Calculated properties

- CdCaSi [P4/nmm]: PET-OMAD-S (machine-learned potential) (remark: without LO-TO splitting) highest-frequency Γ mode without LO–TO splitting 269 cm-1
- ordered Sn0.2Si0.8C [I-4]: PBEsol (remark: without LO-TO splitting) highest-frequency Γ mode without LO–TO splitting 816 cm-1
- Zn4Hg2Se3Te3 [P3m1]: PET-OMAD-S (machine-learned potential) (remark: without LO-TO splitting) highest-frequency Γ mode without LO–TO splitting 221 cm-1
- Zn2BeMnO4 [I-42m]: r2SCAN (remark: without LO-TO splitting) highest-frequency Γ mode without LO–TO splitting 664 cm-1
- GaAl3As4 [P-43m], -3% biaxial strain in the (001) plane: PBEsol (remark: without LO-TO splitting) highest-frequency Γ mode without LO–TO splitting 391 cm-1
- Al7PAs6 [R3m]: PET-OMat-S (machine-learned potential) (remark: without LO-TO splitting) highest-frequency Γ mode without LO–TO splitting 429 cm-1
- GaAl3P2As2 [Pmm2], at 4.5 GPa: PBEsol (remark: without LO-TO splitting) highest-frequency Γ mode without LO–TO splitting 460 cm-1
- C54 TiGe2: HSE06 (remark: without LO-TO splitting) highest-frequency Γ mode without LO–TO splitting 318 cm-1
- NbPd [Pmma], on the lattice of VPd: PBEsol (remark: without LO-TO splitting) highest-frequency Γ mode without LO–TO splitting 307 cm-1
- Pd2YBaP2 [P-3m1]: HSE06 (remark: without LO-TO splitting) highest-frequency Γ mode without LO–TO splitting 297 cm-1
- CsCoS2 [Immm]: r2SCAN (remark: without LO-TO splitting) highest-frequency Γ mode without LO–TO splitting 395 cm-1
- L10 PdNi: EAM (force field) (remark: without LO-TO splitting) highest-frequency Γ mode without LO–TO splitting 254 cm-1
- Mg2CdZnTe4 [P-4m2], +3% biaxial strain in the (110) plane: LDA+U (remark: without LO-TO splitting) highest-frequency Γ mode without LO–TO splitting 291 cm-1
- Lu3LaO6 [Pmn2_1], +2% biaxial strain in the (100) plane: PBEsol (remark: without LO-TO splitting) highest-frequency Γ mode without LO–TO splitting 576 cm-1
- Hg2Zn3CdS5Se [Cm], +3.6% biaxial strain in the (001) plane: PET-MAD-S 1.6+D3(BJ) (machine-learned potential) (remark: without LO-TO splitting) highest-frequency Γ mode without LO–TO splitting 311 cm-1
- LaHAt2 [P6_3/mmc]: HSE06+D3 (remark: without LO-TO splitting) highest-frequency Γ mode without LO–TO splitting 840 cm-1